* Cd6S3Te2Se in P31m, Br substituting for S, 1 in 9: PW91 calculated widest DOS gap near the Fermi level E<sub>F</sub> 0.370 eV, calculated E<sub>gap</sub> (HOMO-LUMO) 0.000 eV
* orthorhombic Ta<sub>3</sub>As<sub>2</sub>P(010) slab in Imm2, 10.2 Å thick film: GGA-PBEsol avg. NN distance r<sub>NN</sub> 2.519 Å, film thickness (nucleus to nucleus) 8.851 Å, minimum distance between any two atoms 2.419 Å
* epsilon-hafnium(II) hydride(100) slab in I4/mmm, 8.7 Å thick film: r2SCAN meta-GGA (remark: doubtful: it includes the strain energy of another functional's geometry) surface energy 2.08 J/m^2
* rhombohedral YbGePI in R3m, 2D form, 2 ML: rev-vdW-DF2 cleavage energy E<sub>cl</sub> 0.46 J/m^2
* monoclinic zinc selenate(001) slab in P2/c, 4.8 Å thick film: GGA-PBE (remark: doubtful: the cells may differ in a second way, such as a distortion that only some of them made, so their differences needn't come from the stated change) avg. NN distance r<sub>NN</sub> 1.725 Å, film thickness (nucleus to nucleus) 4.256 Å, minimum distance between any two atoms 1.670 Å
* rhombohedral Hg<sub>2</sub>PI in R3m, 2D form, number of layers: 1: DFT-LDA (remark: doubtful) electron work function 4.27 eV
* rhombohedral ordered In<sub>0.5</sub>Ga<sub>0.5</sub>As<sub>0.5</sub>Sb<sub>0.5</sub>(11-20) slab in R3m, 6.4 Å thick film: PET-OMat-S (machine-learned potential) surface energy 0.34 J/m^2
* cubic cadmium monosulfide(110) slab in F-43m, 16.8 Å thick film: GGA-PBE surface energy 0.35 J/m^2